crystal & system & method & remark & result \\
\hline
bare amorphous HfO2 surface & tetrakis(tert-butoxo)hafnium adsorbed, surface cell area 1.19 nm² & r²SCAN+rVV10 & crowded by its periodic images; one patch of a glass that a learned potential made & adsorption-induced change in cell dipole moment, positive with the positive end outward 0.70 e Å; zero-point energy correction to the adsorption energy 0.12 eV; ΔS_ads^harm at 250 °C, 1 bar -307 J/(mol K) \\
bare Ta(110) surface & (dimethylamino)trimethylsilane adsorbed, surface cell area 1.23 nm² & r²SCAN+rVV10 & - & adsorption-induced change in cell dipole moment, positive with the positive end outward 0.96 e Å; Φ(with adsorbate) − Φ(without adsorbate) -1.42 eV; zero-point energy correction to the adsorption energy 0.00 eV; ΔS_ads^harm at 250 °C, 1 bar -196 J/(mol K) \\
Si(100)-(2×1), with one H on each dimer atom & H2 adsorbed on a full inhibitor layer of butylphosphonic acid (bound by BuPO3H2 + H* → PC4H10O3* + H2; 5.1 per nm²), 1.18 nm² cell & r²SCAN+rVV10 & - & adsorption-induced change in cell dipole moment, positive with the positive end outward 0.00 e Å; zero-point energy correction to the adsorption energy 0.03 eV; ΔS_ads^harm at 250 °C, 1 bar -57 J/(mol K) \\
amorphous Ta2O5 at an OH density of 4.7 per nm² on which Ru(cymene)(chd) has bound as O-Ru(cymene)(chd·H)* by taking H from a surface O-H* & H2 adsorbed, surface cell area 1.27 nm² & r²SCAN+rVV10 & one patch of a glass that a learned potential made; the slab has a lower form & adsorption-induced change in cell dipole moment, positive with the positive end outward 0.01 e Å; zero-point energy correction to the adsorption energy 0.07 eV; ΔS_ads^harm at 250 °C, 1 bar -85 J/(mol K) \\
amorphous TiO2 with 4.1 OH per nm², carrying the product of O-H* + Ru(EtCp)(NC4H4) → O-Ru(EtCp)* + pyrrole & H2 adsorbed, 1.46 nm² cell & r²SCAN+rVV10 & one patch of a glass that a learned potential made & adsorption-induced change in cell dipole moment, positive with the positive end outward 0.07 e Å; zero-point energy correction to the adsorption energy 0.15 eV; ΔS_ads^harm at 250 °C, 1 bar -124 J/(mol K) \\
(101)-oriented α-cristobalite SiO2 capped with 4.9 Cl atoms per nm² of surface & (cyclopentadienyl)tris(dimethylamido)hafnium adsorbed, surface cell area 1.63 nm² & r²SCAN+rVV10 & - & adsorption-induced change in cell dipole moment, positive with the positive end outward 0.04 e Å; zero-point energy correction to the adsorption energy 0.03 eV; ΔS_ads^harm at 250 °C, 1 bar -199 J/(mol K) \\
wurtzite CoO(0001) with 5.7 bridging OH per nm² (a model of native cobalt oxide) & H2 adsorbed on a full inhibitor layer of bis(dimethylamino)dimethylsilane (bound by SiMe2(NMe2)2 + H* → SiC4H12N* + C2H7N; 2.8 per nm²), surface cell area 1.40 nm² & r²SCAN+rVV10 & - & adsorption-induced change in cell dipole moment, positive with the positive end outward 0.00 e Å; zero-point energy correction to the adsorption energy 0.03 eV; ΔS_ads^harm at 250 °C, 1 bar -50 J/(mol K) \\
a-WO3 with 4.1 OH/nm² (W native oxide model) & tetrakis(dimethylamido)molybdenum adsorbed, surface cell area 1.46 nm² & r²SCAN+rVV10 & one patch of a glass that a learned potential made & adsorption-induced change in cell dipole moment, positive with the positive end outward 1.47 e Å; zero-point energy correction to the adsorption energy 0.18 eV; ΔS_ads^harm at 250 °C, 1 bar -253 J/(mol K) \\
hydroxylated rutile SnO2(110), with 4.7 terminal OH and 4.7 bridging OH per nm² & Mo(CO)6 adsorbed, 1.29 nm² cell & r²SCAN+rVV10 & sensitive to the slab's thickness & adsorption-induced change in cell dipole moment, positive with the positive end outward 0.03 e Å; zero-point energy correction to the adsorption energy 0.01 eV; ΔS_ads^harm at 250 °C, 1 bar -166 J/(mol K) \\
hydroxylated monoclinic ZrO2(-111), with 4.5 bridging OH per nm², carrying the product of Ru(dmbd)(CO)3 → Ru(dmbd)(CO)2* + CO & H2 adsorbed, surface cell area 1.33 nm² & r²SCAN+rVV10 & - & adsorption-induced change in cell dipole moment, positive with the positive end outward 0.03 e Å; zero-point energy correction to the adsorption energy 0.10 eV; ΔS_ads^harm at 250 °C, 1 bar -95 J/(mol K) \\
bare NiAl(110) & (cyclopentadienyl)tris(dimethylamido)hafnium adsorbed, 0.92 nm² cell & r²SCAN+rVV10 & crowded by its periodic images & adsorption-induced change in cell dipole moment, positive with the positive end outward 0.78 e Å; Φ(with adsorbate) − Φ(without adsorbate) -1.54 eV; zero-point energy correction to the adsorption energy 0.19 eV; ΔS_ads^harm at 250 °C, 1 bar -295 J/(mol K) \\
TiN(111) covered by a complete O layer continuing the N sublattice, with H on one third of the O atoms & bis(tert-butylimido)bis(dimethylamido)molybdenum adsorbed, surface cell area 1.62 nm² & r²SCAN+rVV10 & - & adsorption-induced change in cell dipole moment, positive with the positive end outward 0.65 e Å; Φ(with adsorbate) − Φ(without adsorbate) -0.72 eV; zero-point energy correction to the adsorption energy 0.01 eV; ΔS_ads^harm at 250 °C, 1 bar -240 J/(mol K) \\
amorphous Si3N4 with 4.3 NH2 and 4.3 NH per nm², carrying the product of N-H* + Ru(EtCp)(NC4H4) → N-Ru(EtCp)* + pyrrole & H2 adsorbed, 1.16 nm² cell & r²SCAN+rVV10 & one patch of a glass that a learned potential made; the precursor's own reaction is doubtful; the slab has a lower form & adsorption-induced change in cell dipole moment, positive with the positive end outward 0.00 e Å; zero-point energy correction to the adsorption energy 0.06 eV; ΔS_ads^harm at 250 °C, 1 bar -75 J/(mol K) \\
bare TaN(100) (cubic, distorted) & bis(ethylcyclopentadienyl)ruthenium adsorbed, surface cell area 1.54 nm² & r²SCAN+rVV10 & a structure isn't fully relaxed; the ideal slab's distortion is peculiar to this cell & adsorption-induced change in cell dipole moment, positive with the positive end outward 0.57 e Å; Φ(with adsorbate) − Φ(without adsorbate) -0.65 eV; zero-point energy correction to the adsorption energy -0.02 eV; ΔS_ads^harm at 250 °C, 1 bar -184 J/(mol K) \\
Cu2O(100) with 5.6 bridging OH per nm² (a model of copper's native oxide), carrying the product of O-H* + Ru(acac)2(CO)2 → O-Ru(acac)(CO)2* + Hacac & H2 adsorbed, surface cell area 1.43 nm² & r²SCAN+rVV10 & the precursor's own reaction is doubtful; the reference surface relaxed to a lower form & adsorption-induced change in cell dipole moment, positive with the positive end outward 0.20 e Å; zero-point energy correction to the adsorption energy 0.17 eV; ΔS_ads^harm at 250 °C, 1 bar -124 J/(mol K) \\
amorphous MoO3 with 4.1 OH per nm² (a model of molybdenum's native oxide), carrying the product of Ru(chd)(CO)3 → Ru(chd)(CO)2* + CO & H2 adsorbed, surface cell area 1.46 nm² & r²SCAN+rVV10 & one patch of a glass that a learned potential made; the precursor's own reaction is doubtful & adsorption-induced change in cell dipole moment, positive with the positive end outward -0.03 e Å; zero-point energy correction to the adsorption energy 0.09 eV; ΔS_ads^harm at 250 °C, 1 bar -91 J/(mol K) \\